Calculated properties

Calculations on S incorporated on the F sublattice (SF) in PbF<sub>2</sub> (R-3m) (under -3% of biaxial strain in the (111) plane, 1 in 16) with r2SCAN+rVV10 yield a theoretical max. energy gap near E<sub>F</sub> of 3.389 eV and a theoretical gap between the highest occupied and lowest unoccupied levels of 0.000 eV. Experiment gives undoped PbF2 (cubic, Fm-3m) a band gap of 5.0 eV.
With PBEsol, we obtain for an IrPdGe(100) slab (P4/nmm) (3.8 Å film) an average distance from each atom to its closest neighbor of 2.502 Å, a slab thickness d between the centres of the outermost atoms of 2.098 Å and a minimum distance between any two atoms of 2.498 Å.
With r2SCAN+D3(BJ), we obtain for Hf<sub>2</sub>TaNbTe<sub>8</sub> (C2/m) a mass density of 8.039 g/cm3, an average distance from each atom to its closest neighbor of 2.819 Å, a cell parameter a of 13.22 Å, a lattice parameter b of 7.621 Å, a length of lattice vector c of 9.462 Å and a lattice parameter β (conventional cell) of 134.3 deg.
Calculations on a Hg<sub>2</sub>AsI(11-20) slab (R3m) (4.4 Å film) with LDA yield an E<sub>vac</sub> − E<sub>CBM</sub> of 3.8 eV.
Calculations on a wurtzite InP(10-10) slab (P6<sub>3</sub>mc) (7.3 Å film) with revPBE+D3(BJ) yield an ionisation energy of 5.1 eV. Experimentally, InP (F-43m) has an ionisation energy of 5.7 eV (photoemission threshold).
Calculations on a sheet of Sb2S3 (R-3m) (3 layers) with HSEsol yield a theoretical VBM–CBM gap of 0.7 eV. When bulk Sb2S3 (Pnma) is measured, the band gap is 1.78 eV (298 K, direct).
Calculations on Al6SbAs4P (Cm) with PBEsol yield an E<sub>form</sub> of -0.4 eV per atom.
Calculations on β-NaFeO2-type MgSiN<sub>2</sub> with PBE+D3 (remark: doubtful: it includes the strain energy of another functional's geometry) yield an E<sub>form</sub> of -1.3 eV per atom.
Calculations on Ba<sub>2</sub>CaHf<sub>2</sub>ZrO<sub>9</sub> (Amm2) with LDA (remark: doubtful: it includes the strain energy of another functional's geometry) yield an E<sub>form</sub> of -3.7 eV per atom.
Calculations on Li<sub>2</sub>ReCl<sub>6</sub> (R-3) with MACE-MPA-0+D3(BJ) (machine-learned potential) yield an E<sub>form</sub> of -1.4 eV per atom.
Calculations on a GaAlNP(11-20) slab (P3m1) (3.5 Å film) with HSE03 yield a theoretical VBM–CBM gap of 3.2 eV.
With r2SCAN+rVV10, we obtain for an ordered Ga<sub>0.5</sub>Al<sub>0.5</sub>Sb(11-20) slab (P3m1) (8.8 Å film) an ionisation energy of 5.2 eV.